Simulation summary

With HSE06 with spin-orbit coupling, we obtain for CH3NH3SnI3 (R3m) a share of the conduction edge's spins on one axis in HSE06 of 50 %, a spin splitting at the conduction edge in HSE06 of 4 meV, a split-off energy of the conduction edge in HSE06 of 0.488 eV, a band gap with spin-orbit coupling in HSE06 of 0.43 eV, a share of the valence edge's spins on one axis in HSE06 of 50 % and a spin splitting at the valence edge in HSE06 of 0.000 meV.